compound; symmetry; system; theory; result
ordered Zr₀.₅Ti₀.₅Si(100) surface; Pmn2₁; film thickness 3.7 Å; DFT (LDA); vacuum work function 4.25 eV
MgZnGe₂O₆; R3; -; r2SCAN+D3(BJ)-ATM; "calculated maximum gap around the Fermi energy 3.827 eV; calculated E_gap (HOMO-LUMO) 3.827 eV"